First-principles data

Crystal & Case & Functional & Remark & Result \\
\hline
amorphous gallium zinc oxide (Ga:Zn = 2:1 in atomic ratio) with interstitial chlorine & at a site where it relaxes in charge state -1 to a chloride ion with Cl–Zn bond lengths of 2.28, 2.71 and 2.82 Å, Fermi level at the CBM, relative to ½Cl$_{2}$ & DD-PBE0 & a learned potential made the glass; not checked against measurements; one site in one model & E$_{f}$ (q = -1) -2.00 eV \\
COOH adsorbed on CO-precovered Rh(211) with 9.4 CO per nm² & periodic surface cell of 1.07 square nanometres & rev-vdW-DF2 & this method missed its lab check on clean surfaces; the layer rearranges into a higher form than its reference, and a lower one may exist & ΔE$_{f}$ (vs. H$_{2}$O(g), CH$_{4}$(g), H$_{2}$(g)) 1.66 eV; change in adsorption energy relative to the clean surface (positive = weaker binding) 0.70 eV \\
interstitial O defect in the near-interface region of an amorphous Al$_{2}$O$_{3}$/bixbyite In$_{2}$O$_{3}$(001) stack & 5.0 Å into the amorphous Al2O3 from interface 1, bonded to 2 Al + 1 O at charge 0, bonded to 3 Al at charge -2, Fermi level at the VBM of bixbyite In2O3, against O2 molecules & HISS & one site in one model; not checked against measurements & E$_{f}$ (q = 0) 1.00 eV \\
fluorine substituting for oxygen in amorphous indium gallium zinc oxide (In:Ga:Zn = 1:3:2) & O site with d(O–Ga) = 1.89 Å and d(O–Zn) = 1.99, 1.99, 2.00 Å in the defect-free cell, ε$_{F}$ at CBM, μ = ½E(F$_{2}$) and ½E(O$_{2}$) & DD-PBE0 & a learned potential made the glass; not checked against measurements; one site in one model & E$_{f}$ (q = +1) -0.24 eV \\
atomic N adsorbed on Ru(0001) precovered with 2.9 PF3 per nm² & 1.02 nm² cell & rev-vdW-DF2 & this method missed its lab check on clean surfaces & E$_{form}$ using NH$_{3}$ gas and H$_{2}$ gas as references -0.31 eV; change in adsorption energy relative to the clean surface (positive = weaker binding) 0.06 eV \\
AlCl2 adsorbed on the ZrAl3(110) surface, D0₂₃ structure, Al-terminated & - & r2SCAN+rVV10//rev-vdW-DF2 & the same calculation in rev-vdW-DF2 missed its lab check & formation energy relative to Al(s), HCl(g) and H$_{2}$(g) -3.50 eV \\
an O vacancy near the interface of amorphous La2O3 on amorphous SiO2 & 3.1 Å into the amorphous La2O3 from interface 1, at a site bonded to 4 La, Fermi level at the VBM of amorphous La2O3, against O2 molecules & DFT-HSE06 & one site in one model; not converged with the cell's size; not checked against measurements & E$_{f}$ (q = -2) 15.05 eV \\
SiIOC(CH3)(CHC(CH3)(O)) adsorbed on Ni/Si-terminated NiSi(010) (axes b < a < c) & - & optB88-vdW//rev-vdW-DF2 & the same calculation in rev-vdW-DF2 missed its lab check & formation energy, gas references CH$_{4}$, H$_{2}$O, SiH$_{4}$, HI and H$_{2}$ 0.86 eV \\
amorphous indium zinc oxide (In:Zn = 2:1 in atomic ratio) with interstitial oxygen & site hosting a peroxo group at defect charge 0, each O bound to two In (2.21, 2.37 Å for one and 2.18, 2.18 Å for the other), Fermi level at the bottom of the conduction band, with respect to 1/2 O$_{2}$ & DFT-r2SCAN & a learned potential made the glass; not checked against measurements, and a related check on crystals missed; a single hole may be bound too weakly; one site in one model; includes a lasting rearrangement of the glass & E$_{f}$ (q = -1) 0.35 eV \\
amorphous indium zinc oxide (In:Zn = 1:5 in atomic ratio) with interstitial chlorine & at a site where it rests at charge -1 as a chloride ion, with Cl bonded to Zn at 2.44 Å, Zn at 2.57 Å, Zn at 2.76 Å, In at 2.76 Å, Fermi level at the conduction band minimum, against ½Cl2 & HISS & a learned potential made the glass; not checked against measurements; one site in one model & E$_{f}$ (q = -1) -0.76 eV \\
H(ads) on Ir(111) predosed with I to 2.9 atoms per nm² & periodic surface cell of 1.03 square nanometres & optB88-vdW//rev-vdW-DF2 & the same calculation in rev-vdW-DF2 missed its lab check on clean surfaces & E$_{f}$ [reference species: H$_{2}$(g)] -0.44 eV; change in adsorption energy relative to the clean surface (positive = weaker binding) 0.04 eV \\
atomic H adsorbed on Si-terminated tetragonal WSi2(112) precovered with 5.6 I per nm² & 1.24 nm² cell & RPBE//rev-vdW-DF2 & the same calculation in rev-vdW-DF2 missed its lab check on clean surfaces; the surface itself rearranges; the layer has a lower arrangement that the search missed; may include a further rebuilding of the surface & E$_{f}$ [reference species: H$_{2}$(g)] -0.10 eV; change in adsorption energy relative to the clean surface (positive = weaker binding) 0.42 eV \\